First-principles data

formula & symmetry & case & functional & remark & formation energy [eV] \\
\hline
strontium copper zinc arsenide (Sr$_3$Cu$_2$Zn$_2$As$_4$) & P-3m1 & neutral $\mathrm{Cu_{As}}$ (3-fold site), 33-site supercell, all Δμ = 0 relative to the elemental phases & DFT (PBEsol) & - & 3.3 \\
perovskite potassium tantalate & - & neutral $\mathrm{O_{i}}$, 40-site supercell, all Δμ = 0 relative to the elemental phases & DFT (PBEsol) & - & 1.8 \\
YGa4Al & Pmma & neutral Al-on-Ga antisite (next to 1 Al, 8 Ga and 3 Y), 48-atom cell, from the pure elements & DFT-LDA & doubtful: it includes the strain energy of another functional's geometry & 0.1 \\
Cu$_2$Sb$_2$Se$_5$ & - & neutral $\mathrm{Vac_{Se}}$ (next to 2 Cu) in a sheet, 36-site supercell, all Δμ = 0 relative to the elemental phases & hybrid DFT (HSE06) & doubtful: it includes the strain energy of another functional's geometry & -0.3 \\
strontium cobalt sulfide (SrCo$_6$S$_8$) & R-3 & neutral $\mathrm{Vac_{Co}}$, 30-site supercell, all Δμ = 0 relative to the elemental phases & DFT-LDA & doubtful: it includes the strain energy of another functional's geometry & 1.7 \\
Sc$_2$RhGa$_8$ intermetallic & P4/mmm & neutral $\mathrm{Vac_{Ga}}$ (site 1 of 3), 33-site supercell, all Δμ = 0 relative to the elemental phases & DFT (PBEsol) & doubtful: it relaxed to a cell whose proportions differ from the given one's by over 8% & 0.9 \\
magnesium yttrium scandium selenide (MgY$_3$Sc$_3$Se$_8$) & R-3m & neutral $\mathrm{Sc_{i}}$, 30-site supercell, all Δμ = 0 relative to the elemental phases & r2SCAN+D3(BJ)-ATM & - & -0.1 \\
CdHg$_3$SeTe$_3$ & Amm2 & neutral $\mathrm{Se_{i}}$, 32-site supercell, all Δμ = 0 relative to the elemental phases & DFT (r2SCAN) & - & 1.1 \\
Mo$_3$Se$_3$I & R-3 & neutral $\mathrm{I_{Mo}}$, 28-site supercell, all Δμ = 0 relative to the elemental phases & DFT (PBEsol) & - & 4.2 \\
Y$_2$GeCl$_2$ & R-3m & neutral $\mathrm{Cl_{Ge}}$, 35-site supercell, all Δμ = 0 relative to the elemental phases & N12 & doubtful: it includes the strain energy of another functional's geometry & -1.4 \\
iridium zinc silicide (Ir$_4$Zn$_3$Si) & I4/mmm & neutral $\mathrm{O_{i}}$, 32-site supercell, all Δμ = 0 relative to the elemental phases & DFT (PBEsol) & - & 1.5 \\
GaAl$_5$As$_5$Sb & P3m1 & neutral $\mathrm{Vac_{As}}$ (site 2 of 5), 48-site supercell, all Δμ = 0 relative to the elemental phases & DFT (PBEsol) & doubtful & 2.7 \\
magnesium zinc oxide (MgZn$_7$O$_8$) & C2 & neutral $\mathrm{Vac_{O}}$ (site 1 of 4), 32-site supercell, all Δμ = 0 relative to the elemental phases & SevenNet-l3i5 (machine-learned potential) & - & 4.0 \\
La8SnSb3Te4 & R-3m & neutral B interstitial, 32-atom cell, from the pure elements & PET-OMAD-S (machine-learned potential) & doubtful: it relaxed to a cell whose proportions differ from the given one's by over 8% & 1.5 \\
indium gallium telluride (In$_2$GaTe$_3$) & P-3m1 & neutral $\mathrm{Te_{Ga}}$, 24-site supercell, all Δμ = 0 relative to the elemental phases & PET-MAD-S 1.6 (machine-learned potential) & - & 1.0 \\
YHfPt$_6$ intermetallic & P4/mmm & neutral $\mathrm{Vac_{Pt}}$ (next to 8 Pt and 4 Y), 32-site supercell, all Δμ = 0 relative to the elemental phases & hybrid DFT (HSE06) & doubtful: it includes the strain energy of another functional's geometry & 2.0 \\